DFT results

According to HSE06 + SOC, p-type transport in cubic CsSnBr₃ (Pm3̄m, cubic) has a thermoelectric power (TEP) at 600 K with doping of 1e+18 per cubic centimetre of 221 uV/K and a thermoelectric power (TEP) at 600 K with doping of 1e+19 per cubic centimetre of 90 uV/K.
According to r²SCAN + SOC, electron carriers in Ga₂TeS₄ (I4/m, tetragonal) has a thermoelectric power (TEP) at 600 K with doping of 1e+18 per cubic centimetre of -688 uV/K, a thermoelectric power (TEP) at 600 K with doping of 1e+19 per cubic centimetre of -490 uV/K, a thermoelectric power (TEP) at 600 K with doping of 1e+20 per cubic centimetre of -296 uV/K and a thermoelectric power (TEP) at 600 K with doping of 1e+21 per cubic centimetre of -122 uV/K.
According to r²SCAN + SOC, electrons in SrBiSbO6 (P-31c) has a thermoelectric power (TEP) at 600 K with doping of 1e+18 per cubic centimetre of -497 uV/K, a thermoelectric power (TEP) at 600 K with doping of 1e+19 per cubic centimetre of -302 uV/K, a thermoelectric power (TEP) at 600 K with doping of 1e+20 per cubic centimetre of -131 uV/K and a thermoelectric power (TEP) at 600 K with doping of 1e+21 per cubic centimetre of -35 uV/K.
According to HSE06 + SOC, holes in MgGaAlTe4 (I-4) has a thermoelectric power (TEP) at 600 K with doping of 1e+18 per cubic centimetre of 620 uV/K, a thermoelectric power (TEP) at 600 K with doping of 1e+19 per cubic centimetre of 423 uV/K, a thermoelectric power (TEP) at 600 K with doping of 1e+20 per cubic centimetre of 235 uV/K and a thermoelectric power (TEP) at 600 K with doping of 1e+21 per cubic centimetre of 86 uV/K.
At the r²SCAN + SOC level, electron carriers in beta-Zn₂P₂O₇ shows a thermoelectric power (TEP) at 600 K with doping of 1e+18 per cubic centimetre of -476 uV/K, a thermoelectric power (TEP) at 600 K with doping of 1e+19 per cubic centimetre of -281 uV/K and a thermoelectric power (TEP) at 600 K with doping of 1e+20 per cubic centimetre of -112 uV/K.
According to r²SCAN + SOC, holes in PtSe (P42/mmc) (remark: The undoped crystal's own electrons and holes change the coefficient by 10 μV/K or more up to 10¹⁸ per cm³ at 300 K, up to 10¹⁹ at 600 K and up to 10²⁰ at 900 K, and the second set's often at heavier doping and lower temperature too. Those values hang on the gap, and on giving electrons and holes the same relaxation time. r2SCAN usually makes a gap too narrow. HSE06 gives these bands a gap of 1.07 eV) has a thermoelectric power (TEP) at 600 K with doping of 1e+18 per cubic centimetre of 78 uV/K, a thermoelectric power (TEP) at 600 K with doping of 1e+19 per cubic centimetre of 242 uV/K, a thermoelectric power (TEP) at 600 K with doping of 1e+20 per cubic centimetre of 337 uV/K and a thermoelectric power (TEP) at 600 K with doping of 1e+21 per cubic centimetre of 163 uV/K.
At the r²SCAN + SOC level, p-type transport in Ca₂Hf₃O₈ (C2/m, monoclinic) shows a thermoelectric power (TEP) at 600 K with doping of 1e+18 per cubic centimetre of 802 uV/K, a thermoelectric power (TEP) at 600 K with doping of 1e+19 per cubic centimetre of 604 uV/K, a thermoelectric power (TEP) at 600 K with doping of 1e+20 per cubic centimetre of 405 uV/K and a thermoelectric power (TEP) at 600 K with doping of 1e+21 per cubic centimetre of 206 uV/K.
At the HSE06 + SOC level, electron carriers in ZnBeS₂ (I4̄2d, tetragonal) shows a thermoelectric power (TEP) at 600 K with doping of 1e+18 per cubic centimetre of -483 uV/K, a thermoelectric power (TEP) at 600 K with doping of 1e+19 per cubic centimetre of -290 uV/K, a thermoelectric power (TEP) at 600 K with doping of 1e+20 per cubic centimetre of -140 uV/K and a thermoelectric power (TEP) at 600 K with doping of 1e+21 per cubic centimetre of -61 uV/K.